DFT results

NiThO3 in Pm-3m by r²SCAN+U → magnetic moment 0.00 μB per atom
trigonal Al<sub>2</sub>CaSbSe<sub>4</sub> in P-3m1, no. 164 by r²SCAN+rVV10 (remark: the crystal is unstable) → energy to give off solid Se 0.87 eV per Se atom
monoclinic YCa<sub>2</sub>I<sub>6</sub> in P2/m, no. 10 by r²SCAN+rVV10 → largest atomic moment 0.43 μB, magnetisation 0.00 T, lead of parallel spins over the best other order -12 meV per magnetic atom
cubic BaRa<sub>2</sub>PoO<sub>6</sub> in Fm-3m, no. 225 by PBEsol → magnetic moment 0.00 μB per atom
tetragonal AlIr<sub>2</sub>Ta<sub>3</sub>Li<sub>2</sub> in I-42d, no. 122 by PBE → density 13.10 g/cm³, energy above competing phases 224 meV/atom, cohesive energy 6.03 eV/atom, states at Fermi level 0.76 per eV per atom
Th5Sb2O8F4 in R3m by the learned potential PET-MAD, at its own relaxed structure and not DFT's → volume in a learned potential, at its own relaxed structure 18.28 Å³ per atom, formation energy in a learned potential, at its own relaxed structures -3.729 eV per atom, energy above rivals in a learned potential, at its own relaxed structures 79 meV per atom
double perovskite IrNiSr<sub>2</sub>O<sub>6</sub> in P2<sub>1</sub>/c, no. 14 by PBE → largest atomic moment 1.48 μB, magnetisation 0.00 T, lead of parallel spins over the best other order -25 meV per magnetic atom
orthorhombic In<sub>2</sub>PtCa in Cmcm, no. 63 by r²SCAN → bulk modulus 75 GPa
orthorhombic CrSO<sub>3</sub> in Pnma, no. 62 by PBE → magnetic moment 0.00 μB per atom
C2HN3Cl4 in P1 by r²SCAN+D3 → density 1.77 g/cm³
ZnIn2Te4 in I-4 by r²SCAN → magnetic moment 0.00 μB per atom
orthorhombic PtRbCs in Pnma, no. 62 by PBE → density 5.72 g/cm³, energy above competing phases 24 meV/atom, cohesive energy 2.35 eV/atom